## gas-phase reaction SiH3Br → SiHBr + H2
CCSD(T)//PBE0-D3(BJ) results
remark: the same calculation in ωB97M-V missed its lab check on main-group barriers
enthalpy of activation at 298 K for a single step: 259.2 kJ/mol

## substitutional fluorine impurity (F_O) in amorphous In-Ga-Zn-O of composition In:Ga:Zn = 1:2:1, first coordination shell of the O site before defect formation: Ga 1.88 Å, Zn 2.03 Å, Zn 2.12 Å, In 2.32 Å
HSE06 results
remark: a learned potential made the glass; not checked against measurements; one site in one model; includes a lasting rearrangement of the glass
trap depth Ec − Et (+1/−1): -0.48 eV

## alpha-quartz SiO2 [P3221], Al on Si's site next to As on Si's site, charge +1, spin 1/2, about C1 symmetry, nucleus: As with 4 O at 1.65 to 1.68 Å, part of the defect, 4.05 Å from the atom with the most spin
HSE06 results
remark: HSE06, which gave the structure, may spread the hole too far
arsenic-75 quadrupolar coupling constant CQ: -34.6 MHz
ηQ: 0.58
net unpaired spin inside the atomic Voronoi polyhedron: 0.000 electrons

## monoclinic osmium disilicide [C2/m], relaxed using the r2SCAN functional, b the shortest axis and a the longest
r2SCAN + Boltzmann transport with a constant relaxation time results
remark: this method missed its lab check on Hall coefficients for a constant mean free path; it has a gap, or nearly one, in some functional, so may be no metal; a component's sign depends on the scattering that is assumed; so anisotropic that a polycrystal's value can lie far from the mean
ordinary Hall effect (OHE) coefficient averaged over orientations at 295 K (weak field, negative for electrons): -21.6 ×10⁻¹⁰ m³/C

## 6-atom Ta cluster on CH₃-covered Si(111) with full coverage of one CH₃ on each top-layer Si atom, minimum-energy configuration found, non-reacted with the surface
r2SCAN+rVV10 results
remark: this method missed its lab check; rests on an intact structure that is metastable against reacting with the surface
E_4 + E_2 − EN (adsorbed clusters, N the total number of atoms): 7.59 eV
E_3 + E_3 − EN (adsorbed clusters, N the total number of atoms): 7.31 eV

## interstitial H in amorphous In-Ga-Zn oxide (In:Ga:Zn = 2:1:2), 161-atom sample no. 2, Fermi level at the conduction band minimum, against ½H2
HISS results
remark: a learned potential made the glass; not checked against measurements; includes a lasting rearrangement of the glass
ΔEf of OH adjacent to two trapped electrons at its lowest-energy site (q = -1): -0.20 eV

## clean Sb-terminated Si(001)-(2×1), reaction In (adatom) + Sb (top layer) → In (top layer) + Sb (adatom) (an adatom's exchange into the top layer), lateral cell area of 2.36 nm²
rev-vdW-DF2//r2SCAN+rVV10 results
remark: not checked against measurements; its electronic state is in doubt
reaction energy ΔE: 1.26 eV
reaction energy to the product at the most stable site found: 0.85 eV

## aqueous half-reaction [Ru(C6H5N3)(H2O)5]³⁺ + e⁻ ⇌ [Ru(C6H5N3)(H2O)5]²⁺, ligand, in any protonation state: benzotriazole
PBE0-D3(BJ)/SMD//B3LYP-D4 with no outer waters and a literature proton hydration energy results
remark: the same calculation in ωB97M-V/SMD missed its lab check; the method's mean absolute error on like measurements is 0.38 V
standard half-cell reduction potential versus SHE: 0.86 V

## gaseous tetrachlorooxotungsten (WOCl4), W atom (bonded to O and 4 Cl), in the isolated-molecule limit
r2SCAN ΔSCF on r2SCAN+rVV10 geometries results
remark: its lab check passed, but lacked some of these elements; its calibration, in a metal, may not carry over; functionals disagree widely; less sure for a transition metal in a compound
W 4f7/2 XPS binding energy on the vacuum scale with single-line experimental calibration: 42.89 eV

## initially bare amorphous HfO2, after replacing 2.5 O per nm² by 2 F each, 1.20 nm² cell
r2SCAN+rVV10 results
remark: a rebuilt layer, which a real surface needn't reach; from a provisional projection; one patch of a glass that a learned potential made
ICOHP_avg,before of retained Hf–O back bonds for surface Hf that ends up bonded to 1 added F: -4.60 eV
back-bond strength as mean ICOHP after modification, intact Hf–O bonds of surface Hf bonded to 1 added F: -4.56 eV

## WSi2 [I4/mmm], Ta on W's site
r2SCAN results
QTAIM atomic charge q(Ta): 0.80 e
local magnetic moment on Ta: 0.0 μB
relaxation volume: 2.8 Å^3
shortest Ta-Si interatomic distance: 2.61 Å
shortest Ta-W interatomic distance: 3.23 Å

## the MnP-type NiSi(010) / 7 H atoms per nm² / MnP-type NiSi(010) junction, listed from the bottom up, close-packed rows parallel
LAK + Landauer transport results
remark: the same calculation in r2SCAN missed its lab check on sharp joins of pure metals; an idealized interface; a lower structure may exist
area-normalized resistance: 0.429 fΩ m²
mean electron reflection probability: 19.2 %
ballistic Landauer conductance per unit area: 0.4477 ×10¹⁵ S/m²

## tetragonal (P42/nmc) Hf0.5Zr0.5O2 with Lu on 6.25% of the cation sites and compensating vacancies on 1.56% of the O sites, clamped to the polar phase's (111) plane at -2% biaxial strain, in its own lowest orientation, one quasi-random Hf15Zr15Lu2O63 cell
LDA results
remark: not checked against measurements
mean electronic dielectric constant: 5.33

## clean (110) facet of Mo, reaction InMe3 → InMe2* + Me* (InMe3 = trimethylindium) at a full inhibitor layer of (dimethylamino)trimethylsilane (bound by SiMe3(NMe2) → SiC5H14N* + ½ H2; 2.0 per nm²), 1.54 nm² supercell, gas pressure 10 Pa
transition-state theory on r2SCAN+rVV10 results
remark: not checked against measurements; from a constrained structure, not a true saddle; other bonds change too; the inhibitors move aside, over an unknown barrier; the top may be a constrained point on the way into the layer; with estimated vibrations
log10 of the net rate per site in s⁻¹ at 150 °C, for this reaction in the absence of competing ones: -2.6
log10 of the net rate per site in s⁻¹ at 250 °C, for this reaction in the absence of competing ones: -2.4
log10 of the net rate per site in s⁻¹ at 350 °C, for this reaction in the absence of competing ones: -2.2

## NH₂/H-terminated AlN(101̄0) (one NH₂ on each surface Al, one H on each surface N), band of the wag of NH2 bonded to Al and Hf (mixed with the twist of NH2 bonded to Al and Hf; one mode per cell) at the reacting site after the step N-H* + HfCl4 → N-HfCl3* + HCl, A_cell = 0.9 nm²
PBEsol results
remark: not checked against measurements; the product may have lower forms; rough, from few k-points
in-plane infrared intensity Ix + Iy per cell: 150 km/mol

## perovskite cell of 8 SrTiO₃ units with 4 of its strontium atoms replaced by calcium, one quasi-random cell, (001) film clamped to the lattice of LaNiO3, space group Pm, pseudocubic axes a ≤ b
LDA results
remark: not checked against measurements; the perovskite cell's tilts and polarity may come from its cation order; for one orientation of the dopants; omits the quantum motion that keeps real SrTiO3 non-polar; includes local shifts around the defects
average a-axis polar displacement of titanium atoms: 0.000 Å
mean Ti polar displacement along the b axis: 0.011 Å
average polar shift of Ti in the c direction: 0.114 Å

## bare RuAl(110), N atom (bonded to H, and to Al and 2 Ru of the surface) of intact adsorbed NH, coverage 1.00 per nm²
RPBE ΔSCF on r2SCAN+rVV10 geometries results
remark: its lab check passed, but had no case like this
binding energy Eb of the nitrogen 1s level with respect to the Fermi energy after calibration to one experimental line: 397.20 eV

## ClF₃ adsorbate on the clean (0001) surface of ruthenium, coverage 0.99 per nm², reacted: split into Cl (on Ru) and 3 × F (on Ru), 3 Cl-F bonds opened
r2SCAN+rVV10 in VASP results
remark: this method missed its lab check
reactive adsorption energy from the gas (negative if exothermic): -10.52 eV

## single Fe atom on suspended monolayer h-BN with a six-atom nanopore (one ring missing), 6 rim atoms each saturated by one H
r2SCAN+rVV10 results
remark: not checked against measurements; a lower path may be missing; assumes that the spin changes freely
penetration barrier through the sheet from the landing site: 0.98 eV

## amorphous InGaZnO4 of low density (4.75 g/cm³), O atom (neighbours Zn at 2.05 Å (which has 4 O), In at 2.17 Å (5 O), In at 2.19 Å (3 O), In at 2.30 Å (6 O); 2.94 Å from the defect) at an O vacancy (charge 0; the missing O was bonded to 2 In and 1 Zn; nearest metals In at 1.8 Å, Zn at 2.2 Å, In at 2.5 Å, Ga at 3.3 Å and In at 3.6 Å)
r2SCAN with half a core hole results
remark: such values missed their lab check; a learned potential made the glass; includes a lasting rearrangement of the glass
chemical shift of the O K absorption edge onset vs. the same atom with the defect absent: -0.47 eV
O K-edge XAS centroid shift vs. the same atom in the defect-free structure: -0.17 eV

## hydroxylated α-Al₂O₃ (0001) facet with bridge-bonded OH at a surface concentration of 15.3/nm², Sn atom (bonded to 4 F, and to 2 O of the surface) of intact adsorbed SnF4, at a coverage of 0.73/nm²
HSE06 ΔSCF on r2SCAN+rVV10 geometries results
remark: not checked against measurements; at best metastable, as a reacted form is lower; a bond of the surface opens
Sn 3d5/2 core-level shift with respect to Sn bound to 4 F atoms in gaseous SnF₄: -4.95 eV

## amorphous Si₃N₄ bearing 4.3 fluorine atoms and 4.3 NH groups per square nanometer, reaction N-H* + HfCl4 → N-HfCl3* + HCl, 1.16 nm² supercell, gas pressure 10 Pa
transition-state theory on optB88-vdW//r2SCAN+rVV10 results
remark: not checked against measurements; its edge-sharing tetrahedra may be unusually reactive; one patch of a glass that a learned potential made; the slab has a lower form; with estimated vibrations
Arrhenius activation energy for desorption of the gaseous product at 250 °C: 0.35 eV
common logarithm of k_des in s⁻¹ for the volatile product at 250 °C: 11.5

## HfZrO4 [Pc], W migration by the interstitial mechanism, an ordered alloy, path: the lowest for long-range travel along one line, charge +2
PBEsol results
remark: not checked against measurements
migration barrier Em: 2.95 eV

## MoO2I adsorbed on Si-terminated Mo3Si(110)
rev-vdW-DF2 results
remark: this method missed its lab check
binding energy to the surface (negative if bound): -4.73 eV
formation energy (reference phases: Mo(s), HI(g), H₂O(g), H₂(g)): -2.98 eV